Calculations on the (110) surface of Fe4Ni3 (C2/m) (3.9 Å film) with GGA-PBE yield a mean distance to the nearest neighbour of 2.328 Å, a distance between the film's outermost nuclei of 2.916 Å and a shortest distance between two atoms of 2.295 Å.

With GGA-PBEsol, we obtain for the (100) surface plane of BaPtSi3 (barium platinum silicide) (I4mm, #107) (6.6 Å slab) a mean distance to the nearest neighbour of 2.600 Å, a distance between the film's outermost nuclei of 4.680 Å and a shortest distance between two atoms of 2.372 Å.